First-principles data

1. PbSiSe$_3$ (space group C2/m): r2SCAN+rVV10 energy above hull 28 meV/atom, cohesive energy 3.76 eV/atom, density 5.68 g/cm³, formation energy with spin-orbit coupling -0.512 eV/atom
2. C$_{30}$H$_{24}$O$_4$P$_2$ (space group P-1): r2SCAN+rVV10 mean electron mass 15.00 m_e
3. CoZnGe (space group P4$_2$/mmc): r2SCAN mean Bader basin volume (Co) 11.9 Å³, mean Bader basin volume (Zn) 13.2 Å³, mean Bader basin volume (Ge) 18.0 Å³
4. LaAu$_4$Cd$_2$ (space group I4/mmm): r2SCAN absorption of a small sphere in water (400 to 700 nm) 18 μm²/μm³, absorption of a small sphere in water (700 to 1350 nm) 5.4 μm²/μm³